crystal; symmetry; method; remark; result
stannite Cu2HgGeS4; I-42m; r²SCAN with HSE06 band edges; -; "p-type Fermi-level pinning energy relative to the valence band maximum 0.18 eV; EC − EF at the n-type dopability limit 0.24 eV"
leiteite (zinc metaarsenite); -; r²SCAN+rVV10 with HSE06 band edges; -; "p-type Fermi-level pinning energy relative to the valence band maximum 0.70 eV; EC − EF at the n-type dopability limit 0.97 eV"
Cu2CdGeTe2S2; C2; r²SCAN with HSE06 band edges; -; "p-type Fermi-level pinning energy relative to the valence band maximum 0.01 eV; EC − EF at the n-type dopability limit 0.39 eV"
molybdenum sulfide selenide (MoSeS); P-3m1; r²SCAN+rVV10 with HSE06 band edges; -; "p-type Fermi-level pinning energy relative to the valence band maximum -1.22 eV; EC − EF at the n-type dopability limit -1.00 eV"
Al4SnSe7; Pc; r²SCAN+rVV10 with HSE06 band edges; -; "p-type Fermi-level pinning energy relative to the valence band maximum 0.60 eV; EC − EF at the n-type dopability limit 0.84 eV"
Ag2In2Se3S; C2; r²SCAN+rVV10 with HSE06 band edges; -; "p-type Fermi-level pinning energy relative to the valence band maximum 0.09 eV; EC − EF at the n-type dopability limit -0.13 eV"
KNa2YSi6O15; Imma; r²SCAN with HSE06 band edges; only lower bounds; "p-type Fermi-level pinning energy relative to the valence band maximum 1.74 eV; EC − EF at the n-type dopability limit 0.61 eV"
Ge(SO3)2; P21/c; r²SCAN with HSE06 band edges; only lower bounds; "p-type Fermi-level pinning energy relative to the valence band maximum 0.77 eV; EC − EF at the n-type dopability limit 0.64 eV"
KNaS; Pnma; r²SCAN with HSE06 band edges; only lower bounds; "p-type Fermi-level pinning energy relative to the valence band maximum -0.16 eV; EC − EF at the n-type dopability limit 0.02 eV"
Cs2Ac2ZrSe6; C2/m; r²SCAN+rVV10 with HSE06 band edges; -; "p-type Fermi-level pinning energy relative to the valence band maximum 1.56 eV; EC − EF at the n-type dopability limit 0.35 eV"
BiSc(BO3)2; R-3; r²SCAN with HSE06 band edges; -; p-type Fermi-level pinning energy relative to the valence band maximum 0.78 eV
Li2Mg2(SO4)3; Pbcn; r²SCAN with HSE06 band edges; only lower bounds; p-type Fermi-level pinning energy relative to the valence band maximum 1.24 eV
wurtzite gallium phosphide; P63mc; r²SCAN with HSE06 band edges; -; "p-type Fermi-level pinning energy relative to the valence band maximum -0.75 eV; EC − EF at the n-type dopability limit -0.09 eV"
Lu4Zr3O12; P1; r²SCAN with HSE06 band edges; -; "p-type Fermi-level pinning energy relative to the valence band maximum 2.13 eV; EC − EF at the n-type dopability limit 1.13 eV"
Na3BP2; P21/c; r²SCAN with HSE06 band edges; -; "p-type Fermi-level pinning energy relative to the valence band maximum 0.88 eV; EC − EF at the n-type dopability limit 0.33 eV"
Ca3In2As4; Pnnm; r²SCAN+rVV10 with HSE06 band edges; -; "p-type Fermi-level pinning energy relative to the valence band maximum -0.66 eV; EC − EF at the n-type dopability limit -0.33 eV"